First-principles data

| crystal | symmetry | case | theory | median mean free path of heat-carrying phonons [nm] | median heat-carrier speed [km/s] | κ-weighted median phonon relaxation time [ps] |
|---|---|---|---|---|---|---|
| LaDy$_3$S$_6$ | P2$_1$/m | at a temperature of 600 K | r2SCAN | 18 | 2.2 | 8.7 |
| MgNiO2 | P4/mmm | at 600 K | r2SCAN+U | 57 | 4.7 | 10 |
| tetragonal MoSi$_2$ | - | at a temperature of 300 K | r2SCAN | 44 | 4.1 | 11 |
| TlSmSe$_2$ | R-3m | at a temperature of 300 K | r2SCAN+rVV10 | 8.1 | 1.6 | 6.5 |
| ZrSi$_2$O$_6$ | C2/c | at a temperature of 600 K | r2SCAN | 14 | 3.4 | 4.2 |
| SrCaS$_2$ | P4/nmm | at a temperature of 300 K | r2SCAN+rVV10 | 37 | 2.9 | 12 |
| Ti$_7$NbN$_8$ | Fm-3m | at a temperature of 600 K | r2SCAN | 88 | 5.1 | 16 |
| Ca$_2$NCl | R-3m | at a temperature of 300 K | r2SCAN | 14 | 3.3 | 4.3 |
| alpha-Co$_2$P$_2$O$_7$ | - | at a temperature of 300 K | r2SCAN+U | 28 | 3.2 | 7.3 |
| Mg$_2$NiNb$_2$O$_8$ | C2/c | at a temperature of 600 K | r2SCAN+U | 13 | 3.3 | 3.8 |
| ScIn(PO$_4$)$_2$ | I-4m2 | at a temperature of 300 K | r2SCAN | 30 | 3.9 | 7.0 |
| IrPSe | Pca2$_1$ | at a temperature of 300 K | r2SCAN | 140 | 3.1 | 43 |
| HfTeSe | C2/m | at 300 K | r2SCAN+rVV10 | 58 | 1.8 | 23 |
| K$_2$PbO$_3$ | P6$_3$/mcm | at a temperature of 300 K | r2SCAN | 29 | 2.6 | 10 |
| Ba$_7$Pd(BO$_3$)$_6$ | R-3 | at a temperature of 300 K | r2SCAN | 20 | 2.0 | 9.3 |
| MgCoTeO$_6$ | P-31c | at a temperature of 300 K | r2SCAN+U | 32 | 3.5 | 8.0 |
| chalcopyrite ZnSnN$_2$ | - | at a temperature of 600 K | r2SCAN | 76 | 3.4 | 20 |
| CaLa$_4$Si$_3$O$_{13}$ | P6$_3$ | at a temperature of 300 K | r2SCAN | 24 | 2.9 | 7.1 |
| chalcopyrite BeGeN$_2$ | - | at a temperature of 300 K | r2SCAN | 260 | 4.9 | 51 |
| Ba2I3Br | C2/m | at 300 K | r2SCAN+rVV10 | 28 | 1.1 | 21 |
| A15 V$_3$Au | Pm-3n | at a temperature of 600 K | r2SCAN | 26 | 2.1 | 12 |
| Ba$_2$ErSbO$_6$ | Fm-3m | at a temperature of 300 K | r2SCAN | 10 | 2.8 | 4.8 |
| Ni9O10 | P-1 | at 600 K | r2SCAN+U | 24 | 3.6 | 5.7 |
| SrLu2O4 | Pnma | at 300 K | r2SCAN | 32 | 2.6 | 11 |
| MgMn$_2$SnO$_6$ | R3 | at a temperature of 300 K | r2SCAN+U | 60 | 3.7 | 12 |
| Sr$_2$NbN$_3$ | C2/c | at a temperature of 600 K | r2SCAN | 7.3 | 2.5 | 3.0 |
| CuAuS$_4$ | P2/c | at a temperature of 300 K | r2SCAN | 91 | 2.2 | 37 |
| PdCrO$_4$ | Cmmm | at a temperature of 600 K | r2SCAN | 20 | 4.1 | 4.4 |
| NdMnSbO | P4/nmm | at a temperature of 600 K | r2SCAN | 11 | 2.0 | 5.9 |
| Cu2In2SeS3 | C2 | at 300 K | r2SCAN | 190 | 2.3 | 82 |
| La$_8$O$_8$Te$_3$Se | P4/mmm | at a temperature of 600 K | r2SCAN | 6.0 | 2.3 | 3.1 |
| BiRuTe | P2$_1$/c | at a temperature of 300 K | r2SCAN | 120 | 2.3 | 45 |